* dehydrated a-SiO₂ (strained, exposed Si sites, 1.4 free OH nm⁻²), C atom (bonded to 2 O and C) of intact adsorbed EtCOOH, coverage 0.69 × 10¹⁴ cm⁻²: HSE06 ΔSCF on r²SCAN+rVV10 geometries (remark: its lab check passed, but had no case like this; one small patch, and a learned potential made the glass; the surface is metastable, as it has a lower form; at best metastable, as a reacted form is lower; less sure, as electrons probably drifted into a level that the hole pulls down) core-level C 1s binding energy (from the vacuum level of the adsorbate-free surface, calibrated to one measured line) 296.23 eV
* am-Al₂O₃ with a surface OH concentration of 7.2 per nm², C atom (bonded to 2 O and C) of intact adsorbed EtCOOH, coverage 0.90 × 10¹⁴ cm⁻²: r²SCAN ΔSCF on r²SCAN+rVV10 geometries (remark: one small patch, and a learned potential made the glass; the surface is metastable, as it has a lower form; less sure, as electrons probably drifted into a level that the hole pulls down) core-level C 1s binding energy (from the vacuum level of the adsorbate-free surface, calibrated to one measured line) 294.98 eV
* HfO₂(1̄11) (monoclinic, hydroxylated, 2.3 terminal OH nm⁻² + 2.3 bridging OH nm⁻²), C atom (in C2H7HfO3; bonded to 3 H and O; one of 2 alike) of the adsorbed product of the step O-Hf(OMe)3* + H2O → O-Hf(OH)(OMe)2* + MeOH (earlier: Hf(OMe)4 monomer binds at O-H and loses OMe as MeOH), coverage 0.76 × 10¹⁴ cm⁻²: r²SCAN ΔSCF on r²SCAN+rVV10 geometries (remark: its lab check passed, but had no case like this; the product may have lower forms) core-level C 1s binding energy (from the vacuum level of the adsorbate-free surface, calibrated to one measured line) 291.26 eV
* bare Ru(0001), C atom (in C2H4; bonded to 2 H and C, and to 2 Ru of the surface; one of 2 alike) of the adsorbed product of the step Et* → CH2=CH2* + H* (earlier: Et is adsorbed alone), coverage 0.99 per nm²: r²SCAN ΔSCF on r²SCAN+rVV10 geometries (remark: the product may have lower forms) core-level C 1s binding energy (from the Fermi level, calibrated to one measured line) 284.31 eV